DFT results

Calculations on Pd4Ga3Ge in R3 with DFT-r2SCAN yield a C15 of -1.0 GPa.
Calculations on YCo4 in I4/mmm with DFT-r2SCAN yield a partial DOS of Y 4d states at EF per eV and Y atom of 0.37 and a partial DOS of Co 3d states at EF per eV and Co atom of 0.60.